Sr at the Hf position next to an O vacancy in Hf1 O4 Zr1 in Pc (polar orthorhombic phase, Hf and Zr in alternate (001) planes, charge -1, spin 1/2, on the O site with 2 Hf and 1 Zr at a mean 2.11 Å, about C1 symmetry, nucleus: Zr with 6 O at 2.03 to 2.24 Å, with the most spin) was studied in PBEsol on HSE06 geometries (remark: the isotropic part lacks core polarization), where its ⁹¹Zr dipolar hyperfine term T (A∥ = a<sub>iso</sub> + 2T) equals -14.5 MHz.
Within CCSD(T)//ωB97X-D3(BJ), the gas-phase protolysis WF6 + HBr → WBrF5 + HF (remark: the same calculation in ωB97M-V missed its lab check on transition metals' reaction enthalpies) is found to have a ΔH<sub>r</sub>(T = 298 K) of 40.5 kJ mol⁻¹.
Ag at the Σ5 [001] symmetric tilt grain boundary with (310) boundary plane in fcc Ir (with 1.07 solute atoms per square nanometre) was studied in GGA-PBEsol (remark: the same calculation in r2SCAN missed its lab check), where its segregation energy at the most stable site, relative to the most stable site in bulk Ir (negative = bound) equals -0.98 eV.
Within optB88-vdW//rev-vdW-DF2, the reaction tmm* → CH2C(CH)CH2* + H* on Al-terminated Ni2Al3(10-11) (tmm: trimethylenemethane) (remark: the same calculation in rev-vdW-DF2 missed its lab check) is found to have a forward activation barrier from the adsorbed reactant of 1.94 eV.
polar orthorhombic (Pca21) Hf<sub>0.5</sub>Zr<sub>0.5</sub>O<sub>2</sub> (+3% biaxial strain relative to the polar phase's (011) plane, lowest-energy orientation for this phase, one Hf<sub>16</sub>Zr<sub>16</sub>O<sub>64</sub> SQS cell) was studied in r2SCAN+rVV10 (remark: not checked against measurements), where its short lattice constant of the pseudocubic cell equals 5.053 Å, its intermediate pseudocubic lattice parameter equals 5.096 Å and its length of the longest pseudocubic cell edge equals 5.408 Å.
The reaction GeCl2(g) + H* → GeHCl2* (insertion in a surface bond) at a surface Ge atom on H-terminated Ge(111) (A = 1.25 nm² per surface cell) was studied in RPBE//r2SCAN+rVV10 (remark: not checked against measurements), where its ΔE‡ (from the adsorbed state) equals 1.16 eV, its saddle-point energy relative to the separated reactants equals 1.19 eV, its activation energy for the back reaction equals 1.42 eV and its overall energy barrier (largest rise from any state to a later one) equals 1.19 eV.
Within PBEsol ΔSCF on r2SCAN+rVV10 geometries, a Cl atom (bonded to Sn, and to Hf of the surface; Cl-Sn 2.57 Å, Cl-surface Hf 2.64 Å) of intact adsorbed SnCl4 on hydroxylated monoclinic HfO2(-111), with 2.3 terminal OH and 2.3 bridging OH per nm² (coverage 0.76 per nm²) (remark: not checked against measurements; a bond of the surface opens) is found to have a Cl 2p3/2 core-level shift (CLS) from the line of Cl bound to Sn in gas-phase SnCl<sub>4</sub> of -2.23 eV.
O vacancy in the vicinity of the a-InGaZn<sub>4</sub>O<sub>7</sub>/a-HfO<sub>2</sub> interface (2.7 Å into the a-InGaZn<sub>4</sub>O<sub>7</sub> from interface 1) was studied in HSE (remark: one site in one model; one charge is only metastable; the glass itself may hold the carrier; includes a wider rearrangement of the stack; an unsure charge correction; a lower structure may be missing; this method missed its lab check), where its defect level (+2/0) above E<sub>V</sub> of a-InGaZn<sub>4</sub>O<sub>7</sub> equals 3.34 eV.
Within rev-vdW-DF2, SiH<sub>2</sub>I/NbSi<sub>2</sub>(10-12) (Si-terminated, Si precoverage 13.7 nm⁻²) (in-plane cell area 1.53 nm²) (remark: this method missed its lab check on clean surfaces; the layer has a lower arrangement that the search missed) is found to have a formation energy relative to SiH<sub>4</sub>(g), HI(g) and H<sub>2</sub>(g) of -1.59 eV.
Within ωB97M-V/SMD//B3LYP-D4, the aqueous-phase hydrolysis of the Si-O linkage by H<sub>3</sub>O⁺ in the Si(OSiH<sub>3</sub>)<sub>2</sub>Cl-OSiH<sub>3</sub> cluster representing SiO<sub>2</sub> (3 additional explicit water molecules, 1 M etchant, associative mechanism) (remark: this method missed its lab check; a lower path may exist; probably too high, as the hydronium must stay beside the bond) is found to have a gas-phase electronic energy term in the Gibbs free energy barrier ΔG‡ at 25 °C of 33.7 kJ mol⁻¹ and a continuum solvation contribution to the Gibbs energy of activation at 25 °C of 11.7 kJ mol⁻¹.
solid Fe(C20H28) (C20H28 has SMILES CC(C)(C)C([c-]1cccc1)C([c-]1cccc1)C(C)(C)C) (molecular crystal, space group C2, 3 formula units per primitive cell, an ordered model of a disordered crystal) was studied in r2SCAN-D4//rev-vdW-DF2 (remark: the same calculation in rev-vdW-DF2 missed its lab check on differences between like compounds), where its energy of sublimation in the static-lattice approximation equals 99.4 kJ mol⁻¹, its latent heat of sublimation at 298 K, estimated by subtracting 2RT from the static energy equals 94.4 kJ mol⁻¹ and its D4 dispersion correction to the static sublimation energy equals 70.3 kJ mol⁻¹.
Within DD-r2SCAN, Ge at the Hf position in Hf1 O4 Si1 in I4<sub>1</sub>/amd (net spin moment: 1 μB for charge +1, 0 μB for charge 0) is found to have a (1+/0) charge transition level above the VBM of 1.29 eV and a donor ionization energy (1+/0) of 7.30 eV.